Calculated properties

Ge₆C [C2/m], Ge-site As (As_Ge) (site 5 of 6), site fraction 1/24
functional: DFT-HSE06
remark: doubtful: it includes the strain energy of another functional's geometry
substitution energy: 0.27 eV

PdAl [P2₁3], Pd-site Ag (Ag_Pd), site fraction 1/16
functional: r²SCAN+rVV10
remark: doubtful
substitution energy: 1.44 eV

TiAgCuAl₉ [P4mm], Al-site Sn (Sn_Al) (next to 8 Al, 2 Cu and 2 Ti), site fraction 1/36
functional: TM
remark: doubtful: it includes the strain energy of another functional's geometry
substitution energy: 1.25 eV

magnesium metasilicate post-perovskite [Cmcm], Mg-site Nb (Nb_Mg), site fraction 1/12
functional: DFT-r2SCAN
substitution energy: 5.49 eV

Ca₆Al₂O [C2/m], O-site S (S_O), site fraction 1/4
functional: SevenNet-l3i5 (machine-learned potential)
substitution energy: 2.43 eV

La₆Al₇ [R3̄m], La-site Y (Y_La) (16-fold site), site fraction 1/12
functional: DFT (LDA)
remark: doubtful: it includes the strain energy of another functional's geometry
substitution energy: 0.03 eV

Mg₅RhCu₄ [P4/mmm], Mg-site Ag (Ag_Mg) (site 2 of 3), site fraction 1/20
functional: SevenNet-l3i5 (machine-learned potential)
remark: doubtful: it relaxed to a cell whose proportions differ from the given one's by over 8%
substitution energy: 0.42 eV

mitrofanovite Pt3Te4 [R-3m], S substituting for Te (site 1 of 2), 1 in 16
functional: DFT-PBEsol
substitution energy: 0.30 eV